First-principles data

| Formula | Space group | Case | Method | Remark | Result |
|---|---|---|---|---|---|
| Fe2Ga2S5 | P-3m1 | - | r2SCAN+rVV10 | not the ground state | a 3.611 Å; c 15.04 Å; density ρ 4.023 g/cc; nearest-neighbor distance averaged over all atoms 2.317 Å |
| orthorhombic LiNbS3 | Amm2 | - | DFT-PBEsol | - | density ρ 2.866 g/cc; nearest-neighbor distance averaged over all atoms 2.286 Å; a 4.544 Å; cell length b 6.664 Å; c 7.501 Å; avg. NN distance at the Li site (11 neighbors) 3.369 Å |
| triclinic PdTe6Br2 | P-1 | - | rev-vdW-DF2 | - | formation energy from the elements -0.19 eV atom⁻¹ |
| triclinic C9H6FeO8 | P-1 | external pressure of 1.5 GPa | HSE06+D3(BJ) | without LO-TO splitting | highest optical phonon frequency at Γ 3232 cm-1 |
| hexagonal YZnIn | P6_3/mmc | - | DFT-PBEsol | - | atomic volume 21.8 Å³/atom |
| Hf8Ni4As3P | Cm | +1.5% biaxial strain in the (001) plane, other dimensions held | DFT-r2SCAN | - | density of states within about 0.4 eV of the Fermi energy 0.607 states/eV per atom; E(ε) − E(0) 9.285 meV per atom; half-trace of the in-plane stress tensor (compression negative) 5.614 GPa |
| rhombohedral LuInO3 | R3c | - | DFT-r2SCAN | - | C44 68.29 GPa; isotropic Poisson ratio (VRH) 0.324; polycrystalline longitudinal sound velocity 5.494 km s⁻¹; transverse wave speed cT in a polycrystalline solid 2.805 km s⁻¹; ΘD (elastic) 395.8 K |
| monoclinic Hf2TeOH2Br2 | Pm | - | MGGAC | - | electron band mass 0.88 m_0 |
| cubic SeF6 | Im-3m | external pressure of 6 GPa | rev-vdW-DF2 | without LO-TO splitting | highest optical phonon frequency at Γ 720 cm-1 |
| orthorhombic Ga6AsP5 | C222 | ε_[010] = -0.8%, uniaxial | PET-OMat-S (machine-learned potential) | - | atomic volume 21.3 Å³/atom |
| L12 AgCu3 | Pm-3m | - | DFT-HSE06 | without LO-TO splitting | highest optical phonon frequency at Γ 206 cm-1 |
| orthorhombic MgLu2O4 | Cmce | - | mBJ | doubtful | direction-averaged hole mass mh (harmonic mean) 2.518 m_0 |